Simulation summary

reaction of the HF2⁻ anion with Ti(OH)3–OTi(OH)3 (model compound for TiO2) that cleaves the Ti–O linkage in water, 1 M etchant, 4 more waters treated explicitly, bond from the metal to the incoming group forms first
functional: PBE0-D3(BJ)/SMD//B3LYP-D4
remark: this method missed its lab check; the change with temperature is unreliable; the metal has fewer neighbors than in many solids, so may react far more easily than its film; the metal may hold too few waters; ωB97M-V's barriers on metals are below measured ones; forms with a further bridge, which can be much lower, were left out
log10 of the Eyring rate per bond in s⁻¹ (80 °C, 1 mol/L of etchant): 5.5

amorphous In-Ga-Zn oxide (In:Ga:Zn = 3:1:1), O atom (bonded to 2 In and 1 Ga; 2.81 Å from the defect) at an O vacancy with one H 2.8 Å away (charge -1; as H on metal; the missing O was bonded to 3 In; the metals nearest to the vacant site are In at 1.6 Å, In at 1.8 Å, In at 2.3 Å, In at 3.2 Å and Ga at 3.6 Å)
functional: HSE06 on r2SCAN geometries
remark: such values missed their lab check; a learned potential made the glass; it may ionize in a larger cell; metals trap two of the electrons, and in HSE06 such forms are almost never as stable as charge +1
quadrupole coupling C_Q of ¹⁷O: 4.19 MHz